Calculations on the reaction O-H* + HfCl4 → O-HfCl3* + HCl at a full inhibitor layer of benzotriazole (bound by benzotriazole + OH* → C6H4N3* + H2O; 2.1 per nm²) on non-crystalline SiO$_2$ with 4.1 surface OH groups per square nanometer (1.45 nm² surface unit cell) with r²SCAN+rVV10 (remark: not checked against measurements; one patch of a glass that a learned potential made; the slab has a lower form) yield a transition-state energy (relative to the separated reactants) of -0.28 eV, an activation barrier (from the adsorbed state) of 0.86 eV, a shift of the transition-state energy by the inhibitor (inhibited less uninhibited surface, each at its best site) of 0.46 eV, a reaction energy (from the separated reactants to the adsorbed products) of -0.32 eV and a reaction energy (from the separated reactants to the separated products) of -0.11 eV.